We ran SOGGA on a Co3Pt2Rh(10-10) slab (space group P-3m1, no. 164) (9.2 Å film) and found that its computed energy gap is 0.00 eV.
When FeNi2W (space group P4/mmm) is calculated with DFT-PBEsol, the density of states within about 0.4 eV of the Fermi energy is 0.762 states/eV per atom.
When the (110) surface of Ti2WAl (space group Fm-3m) (8.9 Å film) is calculated with HSE12, the computed energy gap is 0.00 eV.
When a CoHfScZn(1 1 0) slab (space group P4mm, no. 99) (4.5 Å film) is calculated with DFT-HSE06, the computed energy gap is 0.00 eV.